Calculated properties

With r2SCAN, we obtain for a film with its surfaces parallel to the (110) planes of ordered MgZr0.5Ti0.5 (≈8 Å thick, Mg → Ag substitution at the outermost Mg sites) (remark: doubtful: the cells may be in different spin or electronic states, so their differences needn't come from the stated change) a work function of 3.5 eV.
With BEEF-vdW, we obtain for As2CdCuP2Sr4 (Cm, monoclinic) (remark: doubtful: it includes the strain energy of another functional's geometry) an energy of mixing from Sr2CuPAs and Sr2CdPAs in the Cmc21 structure of 8.148 meV/atom.
Calculations on rutile O2V with PBEsol+DMFT yield a largest lasting moment of a d shell in the paramagnet of 0.637 μB and a largest instantaneous moment of a d shell of 1.572 μB.
With PBEsol, we obtain for CaLaAuCu intermetallic (F-43m, cubic) a density of states within about 0.4 eV of the Fermi level of 0.667 states/eV per atom.
Calculations on Hg2MgO3 (mercury magnesium oxide) (Cmc21, orthorhombic) with MACE-MPA-0 (machine-learned potential) yield a volume of 16 Å³ per atom.
Calculations on a (100)-oriented surface of TiNb7 intermetallic (I4/mmm, tetragonal) (thickness t = 11.5 Å) with PBEsol yield a calculated band gap of 0.0 eV. Measurements on bulk Nb0.875Ti0.125 (alloy, Im-3m) find a band gap of 0 eV (a metal, no gap).
With HSE06, we obtain for a (11-20)-oriented surface of KN3 (potassium nitride) (R-3m, rhombohedral) (thickness t = 8.3 Å) a calculated smallest direct gap of 4.857 eV.
Calculations on a (001)-oriented surface of W4AlSe8 (tungsten aluminum selenide) (F-43m, cubic) (thickness t = 15.2 Å) with r2SCAN yield a density of states within about 0.2 eV of the Fermi level of 0.455 states/eV per atom.
Calculations on a neutral Fe-site vacancy in BrFeO (P2/c, monoclinic) (24-atom simulation cell) with rVV10 yield a net spin moment of the cell of 1.996 μB and a largest spin moment on one atom of 3.454 μB.
Calculations on P substituting for N in WN2 (Fd-3m) (1 in 16) with r2SCAN yield a substitution energy of 2.2 eV.
With optPBE-vdW, we obtain for a (110)-oriented surface of HfZn2Ga2 intermetallic (Cmcm, orthorhombic) (thickness t = 7.6 Å) a calculated band gap of 0.0 eV.
With PET-MAD-S 1.6 (machine-learned potential), we obtain for BHf4In2N (P-3m1, trigonal) a shear modulus (Hill average) of 71.97 GPa, a Young's modulus (Hill average) of 173.9 GPa, an elastic constant C11 of 190.6 GPa, an elastic constant C12 of 39.45 GPa, an elastic constant C13 of 55.53 GPa and an elastic constant C33 of 214.1 GPa.
With PBEsol, we obtain for a (100)-oriented surface of VPt4 intermetallic (I4/m, tetragonal) (thickness t = 9.2 Å) a work function of 5.2 eV.
With PBEsol, we obtain for the (100) surface of LaNiAs2 (P4/nmm) (5.9 Å film) a work function of 3.7 eV.
Calculations on PbSnS2 (lead tin sulfide) (P3m1, trigonal) with HSE06 yield a calculated widest gap near the Fermi level of 0.370 eV and a calculated gap between filled and empty levels of 0.370 eV. In the lab, PbSnS2 (Pnma) shows an optical gap of 1.05 eV.
Calculations on Bi substituting for Pt in L12 PtNi3 (Pm-3m) (1 in 8) with mBEEF (remark: doubtful) yield a net spin moment of the cell of 22.01 μB.
Calculations on a neutral Hf-site vacancy in ordered Hf0.5Zr0.5Al2 (F-43m, cubic) (pure-element reservoirs, 24-atom supercell) with LAK (remark: doubtful: it includes the strain energy of another functional's geometry) yield a defect formation energy of 2.7 eV.
Calculations on a (100)-oriented surface of ordered CdS0.5Se0.5 (Pmmn, orthorhombic) (thickness t = 7.8 Å) with N12-SX (remark: doubtful: this k-mesh is coarse for a metal) yield an ionization potential of 5.5 eV.
With MACE-MPA-0 (machine-learned potential), we obtain for Ag6SbAsO8 (P23) an energy of formation of -0.7 eV per atom.
With LDA+U, we obtain for Mn substituting for Al (site 4 of 4) in kyanite (Al2SiO5) (P-1) (1 in 8) a net spin moment of the cell of 4 μB and a largest spin moment on one atom of 3.764 μB.
With rMS-RPBEl, we obtain for a (001)-oriented surface of C2OTi6 (P42/mnm, tetragonal) (thickness t = 13.7 Å) (remark: doubtful: it includes the strain energy of another functional's geometry) a surface energy of 3.1 J/m².
With r2SCAN, we obtain for a neutral native Si interstitial in CSi11 (Pmm2, orthorhombic) (48-atom simulation cell) a calculated widest gap near the Fermi level of 0.249 eV and a calculated gap between filled and empty levels of 0.249 eV.
Calculations on the (100) surface of ScCuOS (P4/nmm) (12.6 Å film) with HSE06 yield a calculated smallest direct gap of 2.331 eV.
Calculations on Hf2ZrNbN4 (R-3m) with MS-B86bl (remark: doubtful: it includes the strain energy of another functional's geometry) yield an energy of formation of -1.5 eV per atom.
Calculations on a neutral Pt vacancy in ZrPtGa2 (Pnma) (32-atom cell, from the pure elements) with SOGGA11 (remark: doubtful: it includes the strain energy of another functional's geometry) yield a defect formation energy of 2.2 eV.
With PBEsol, we obtain for a neutral Pd-site vacancy in BaGePdSi2 (I4mm, tetragonal) (pure-element reservoirs, 45-atom supercell) a defect formation energy of 2.9 eV.
With r2SCAN, we obtain for V substituting for W in Al2WO6 (P42/mnm) (1 in 4) a lattice constant a of 4.472 Å, a lattice constant c of 8.566 Å, a mean distance from the doped site to its 6 nearest neighbours of 1.878 Å and a change in volume per atom of -1.054 %.
With PET-MAD-S 1.6 (machine-learned potential), we obtain for Ga substituting for Zn (site 1 of 2) in Cd2Zn3Se5 (I-4m2) (1 in 9) a substitution energy of 0.8 eV.
With HISS, we obtain for a (110)-oriented surface of Zr4NiZn3 intermetallic (P4/mmm, tetragonal) (thickness t = 11.5 Å) a density of states within about 0.2 eV of the Fermi level of 0.663 states/eV per atom.
Calculations on the (010) surface of Zr2TiRuN4 (P21/m) (4.8 Å film) with PBEsol yield a work function of 3.4 eV.
With MGGAC, we obtain for ScInGaN3 (scandium indium gallium nitride) (P-3m1, trigonal) a calculated widest gap near the Fermi level of 2.430 eV and a calculated gap between filled and empty levels of 2.430 eV.
Calculations on a S-for-O substitution in BiIO2Ra (C2/c, monoclinic) (1-in-12 replacement) with HSE06 yield a substitution energy of 2.3 eV.